Calculated properties

[r²SCAN ΔSCF on r²SCAN+rVV10 geometries] hydroxylated α-Al2O3(0001) (15.3 bridging OH/nm²), O atom (in C2F3O2; bonded to C; accepting an H bond from O) of the adsorbed product of the step OH* + CF3COOH → O2CCF3* + H2O, coverage 0.73 per nm² (remark: its lab check passed, but had no case like this; the product may have lower forms): O 1s initial-state shift vs. the substrate line = 1.58 eV
[r²SCAN ΔSCF] hafnon (HfSiO4), hafnium vacancy, charge 0, atom: O with 1 O at 1.49 Å, 1 Si at 1.71 Å and 1 Hf at 2.35 Å, 2.3 Å from the defect (remark: such values missed their lab check): initial-state O 1s binding-energy shift with respect to the pristine crystal = 2.47 eV
[r²SCAN ΔSCF on r²SCAN+rVV10 geometries] H-terminated Si(110) (one H per top-layer Si atom), O atom (in Cl2HMoO2; bonded to Mo) of reacted MoO2Cl2 (turned into Cl2HMoO2 (with H from the slab, on Si)), coverage 0.80 per nm² (remark: not checked against measurements; other products may be lower): initial-state contribution to the oxygen 1s chemical shift from oxygen bonded to molybdenum in MoO2Cl2 vapour = -0.35 eV
[r²SCAN ΔSCF on r²SCAN+rVV10 geometries] hydrogen-passivated Si0.5Ge0.5(100)-2×1 surface (one H on each dimer atom), O atom (bonded to 2 O) of intact adsorbed O3, coverage 0.82 per nm² (remark: not checked against measurements; one random arrangement of the alloy; at best metastable, as a reacted form is lower; a bond of the surface opens): initial-state part of the O 1s shift (relative to O bonded to 2 O in gaseous O3) = -4.92 eV
[r²SCAN ΔSCF on r²SCAN+rVV10 geometries] bare amorphous InGaZnO4, O atom (bonded to H and O, and to Zn of the surface; donating an H bond to O) of intact adsorbed H2O2, coverage 0.86 per nm² (remark: its lab check passed, but had no case like this; one small patch, and a learned potential made the glass; at best metastable, as a reacted form is lower): O 1s initial-state shift vs. the substrate line = 2.22 eV
[r²SCAN ΔSCF on r²SCAN+rVV10 geometries] pristine (0001) facet of hexagonal-phase La2O3, surface O atom (bonded to 4 La; 1.1 Å below the adsorbate-free surface's top heavy atom) beside reacted acetic acid (split into C2H3O2 (on La) and H (on O)), coverage 0.83 per nm² (remark: its lab check passed, but had no case like this; the substrate's O line converged slowly; other products may be lower): O 1s initial-state shift vs. the substrate line = -0.36 eV
[r²SCAN ΔSCF on r²SCAN+rVV10 geometries] hydroxylated m-ZrO2(-111) slab with 4.5 bridge-bonded OH per nm² of surface, O atom (bonded to Ru, and to Zr of the surface; one of 2 alike) of intact adsorbed RuO4, coverage 0.75 per nm² (remark: its lab check passed, but had no case like this; a bond of the surface opens): O 1s initial-state shift vs. the substrate line = 1.48 eV
[r²SCAN ΔSCF on r²SCAN+rVV10 geometries] clean TiN(100) surface, O atom (bonded to C and Si, and to Ti of the surface) of intact adsorbed SiMe3(OEt), coverage 0.86 per nm² (remark: not checked against measurements): initial-state part of the O 1s shift (relative to O bonded to C and Si in gaseous SiMe3(OEt), after adding the adsorbate-free surface's work function) = 1.39 eV
[r²SCAN ΔSCF] monoclinic HfO2 (P21/c), copper interstitial, charge +3, atom: O with 1 Cu at 1.83 Å and 3 Hf at 2.18 to 2.24 Å, 1.8 Å from the defect (remark: such values missed their lab check): O 1s initial-state CLS vs. the equivalent site in defect-free bulk = 2.06 eV
[r²SCAN ΔSCF on r²SCAN+rVV10 geometries] hydroxylated bixbyite In2O3(111), with 3.4 bridging OH per nm², surface O atom (bonded to In, and to Mo of the adsorbate; 0.8 Å above the adsorbate-free surface's top heavy atom) beside the adsorbed product of the step O-H* + MoO2Cl2 → O-MoO2Cl* + HCl, coverage 0.56 per nm² (remark: its lab check passed, but had no case like this; the product may have lower forms): O 1s initial-state shift vs. the substrate line = 1.88 eV
[r²SCAN ΔSCF on r²SCAN+rVV10 geometries] clean MgO(100) surface, O atom (bonded to H and C, and to Mg of the surface; donating an H bond to O) of intact adsorbed acetylacetone (enol), coverage 0.71 per nm² (remark: not checked against measurements; at best metastable, as a reacted form is lower): initial-state part of the O 1s shift (relative to O bonded to H and C in gaseous Hacac) = 0.95 eV
[r²SCAN ΔSCF on r²SCAN+rVV10 geometries] bare Ru(0001), O atom (bonded to C and Hf) of intact adsorbed Hf(OMe)4, coverage 0.99 per nm² (remark: not checked against measurements): initial-state part of the O 1s shift (relative to O bonded to C and Hf in gaseous Hf(OMe)4, after adding the adsorbate-free surface's work function) = 1.32 eV
[r²SCAN ΔSCF on r²SCAN+rVV10 geometries] am-SiO2 with a surface OH concentration of 4.1 per nm², surface O atom (bonded to N of the adsorbate; 0.3 Å above the adsorbate-free surface's top heavy atom) beside reacted NF3 (split into FNO (with O from the slab, with no bond to the surface) and 2 × F (on Si)), coverage 0.69 per nm² (remark: its lab check passed, but had no case like this; one small patch, and a learned potential made the glass; the surface is metastable, as it has a lower form; other products may be lower): O 1s initial-state shift vs. the substrate line = 4.74 eV
[r²SCAN ΔSCF on r²SCAN+rVV10 geometries] clean InP(110) surface, O atom (bonded to C, and to In of the surface; accepting an H bond from O) of intact adsorbed acetylacetone (enol), coverage 0.68 per nm² (remark: not checked against measurements): initial-state part of the O 1s shift (relative to O bonded to C in gaseous Hacac) = 1.89 eV
[r²SCAN ΔSCF on r²SCAN+rVV10 geometries] bare RuAl(110), O atom (bonded to C; one of 2 alike) of intact adsorbed Cr(CO)6, coverage 1.00 per nm² (remark: not checked against measurements; at best metastable, as a reacted form is lower): initial-state part of BE(O 1s) + Φ(adsorbate-free surface) − BE(1s of C-bonded O in Cr(CO)6 gas) = -0.98 eV
[PBEsol ΔSCF on HSE06 geometries] SiO2 on Si(110) (model 2), O atom (bonded to 2 Si at 1.64 Å with an angle of 128°; 3.6 Å from the defect's centre; 3.1 Å into the amorphous SiO2 from the interface) at a Si dangling bond (backed by three O) (charge 0; spin moment 1 μB; 3.5 Å into the amorphous SiO2 from the interface) in a stack (remark: atoms' shifts narrowly missed their lab check; one small model of the interface): O 1s binding energy shift due to initial-state effects, relative to the line averaged over the interior of the amorphous SiO2 before the defect is introduced = 0.07 eV, final-state shift ΔE_FS(O 1s) vs. the mean line inside a-SiO2 without the defect = -0.21 eV